A-type La2O3, N_O-Al_La associate, charge +2, spin 1/2, on the O site with 4 La at a mean 2.39 Å, about C1 symmetry, nucleus: La with 6 O at 2.31 to 2.70 Å and 1 N at 2.65 Å, 2.65 Å from the atom with the most spin by HSE (remark: the isotropic part lacks core polarization) -> isotropic ¹³⁹La hyperfine coupling a -6.00 MHz, axial ¹³⁹La hyperfine coupling b (A∥ = a + 2b) 3.60 MHz